{"compound": "SiO2(101) (α-cristobalite, 4.9 single silanols/nm²)", "system": "band of the O-H stretch of weakly hydrogen-bonded OH bonded to Hf and Si (one mode per cell) at the reacting site after the step Ge-O-H* + Hf(NMe2)4 → Ge-O-Hf(NMe2)3* + HNMe2 (earlier: GeCl4 binds at O-H and loses Cl as HCl, then H2O replaces the grafted group's Cl with OH, releasing HCl (three times)), slab model with a cell area of 1.6 nm²", "method": "rev-vdW-DF2", "remark": "such values missed their lab check in r2SCAN+rVV10; the product may have lower forms", "vibrational frequency in the harmonic approximation [cm-1]": 3516}